Computed values

crystal; symmetry; system; theory; remark; result
amorphous indium-gallium oxide (1:5 In:Ga); -; "Ga atom (bonded to 4 O; 3.78 Å from the defect) at an O vacancy holding one H (charge -1; as H on metal; the missing O was bonded to 1 In and 2 Ga; nearest metals Ga at 1.6 Å, In at 1.7 Å, Ga at 2.2 Å, Ga at 3.3 Å and In at 3.4 Å)"; r2SCAN meta-GGA; "not checked against measurements; a learned potential made the glass; metals trap two of the electrons, and in HSE06 such forms are almost never as stable as charge +1; includes a lasting rearrangement of the glass; without the cell's charged background, about 0.2 eV higher per unit of positive charge; with the core hole its sign may differ"; "Ga 1s XPS binding energy shift (initial-state approximation) referenced to the mean of all Ga sites in the defect-free film 0.03 eV; defect-induced initial-state shift in the Ga 1s binding energy of the same atom 0.21 eV"
hafnium metal; P6_3/mmc, No. 194; Ag in solid solution; optB86b-vdW on r2SCAN geometries; "the same calculation in r2SCAN missed its lab check; this route is in doubt"; activation energy for interstitial diffusion at equilibrium, referenced to the most stable site 3.34 eV
hcp-Ru (21-31) twin boundary (solute: Co); -; substitutional solute on the Ru site, 1.07 atoms nm⁻²; r2SCAN + Landauer transport; "this method missed its lab check on pure metals' clean boundaries; what a magnetic solute adds depends strongly on the functional; the functionals differ on the solute's moment; may not be converged"; "ΔRA relative to the clean boundary 0.013 fΩ m²; resistance-area product 0.780 fΩ m²; mean electron reflection probability 54.2 %; G/A (Landauer) 0.6950 ×10¹⁵ S/m²"
CHOH adsorbed on the Mo(321) surface precovered with 3.6 × 10^14 N(CH3)2/cm²; -; slab cell with a surface area of 1.11 nm²; rev-vdW-DF2; an adsorbed state may be short-lived; "q_ads (Bader) -0.82 e; ΔΦ_ads -0.01 eV; highest harmonic vibrational frequency of the adsorbate 3092 cm-1"
monoclinic hafnium(IV) oxide; -; W_Hf–Va_O, O site in a shell of 4 Hf, mean radius 2.20 Å, charge states 0 and -1 with net moments of 2 μB and 3 μB respectively, the -1 state being metastable; r2SCAN + one-dimensional multiphonon theory with HSE06 coupling; "from an extrapolated curve; such values missed their lab check badly, and real capture can be far faster"; electron-capture cross section of the 0 charge state at 300 K, direct multiphonon process 5.9e-16 cm²
wurtzite indium mononitride; P6_3mc, No. 186; Mn_i defect, μi = μi(pure element) for every species; rev-vdW-DF2 with HSE06 band edges; "an unsure finite-size correction; a lower state may be missing; not checked against measurements"; "defect formation energy at mid-gap 0.52 eV; equilibrium charge state for a mid-gap Fermi level 2 e"
O interstitial in an amorphous In-Ga mixed oxide (In:Ga = 3:1 by moles of metal); -; site hosting a peroxide anion at net defect charge 0, cation–O distances 2.07 Å (Ga), 2.25 and 2.61 Å (both In) for one atom, 2.05 and 2.19 Å (both In) for the other; HSE06 hybrid DFT; "a learned potential made the glass; not checked against measurements, and a related check on crystals missed; a single hole may be bound too weakly; one site in one model; includes a lasting rearrangement of the glass; a lower form of another sort isn't counted"; "E_CBM - E(−1/−2) 0.82 eV; E(−1/−2) - E_VBM 1.44 eV"
clean hexagonal La2O3(0001); -; band of the antisymmetric La-O stretch of O bonded to Hf and three La (one mode per cell) at the reacting site after the step HfCl4 → HfCl3* + Cl*, 1.2 nm² per periodic cell; GGA-PBEsol; "such values missed their lab check in r2SCAN+rVV10; other bonds also changed, which the equation doesn't show; the product may have lower forms; less sure, as it couples to atoms that were held"; harm. freq. 381 cm-1